Calculated properties

orthorhombic KNa₂P(100) in Pmmn, No. 59, thickness t = 4.9 Å
functional: HSE06
conduction band minimum below the vacuum level: 2.1 eV

triclinic BaSiTe₃(010) in P-1, No. 2, thickness t = 7.7 Å
functional: vdW-DF2
conduction band minimum below the vacuum level: 4.1 eV